Computed values

CdBeS2 (cadmium beryllium sulfide) (space group Pna2_1), substitutional nitrogen impurity at the sulfur site, site 4a at 0.05 0.6 0.66 / HSE06 / (1−/1+) level relative to the valence band maximum 0.74 eV / (1−/1+) level's depth below the conduction band minimum 2.85 eV
Cd4BeS5 (cadmium beryllium sulfide) (space group I-4), cadmium-site vacancy / r2SCAN with HSE06 band edges (remark: further charges may be stable) / (2+/4+) level relative to the valence band maximum 0.05 eV / (2+/4+) level's depth below the conduction band minimum 2.55 eV / (0/2+) level relative to the valence band maximum 0.74 eV / (0/2+) level's depth below the conduction band minimum 1.86 eV / (2−/1−) level relative to the valence band maximum 1.26 eV / (2−/1−) level's depth below the conduction band minimum 1.33 eV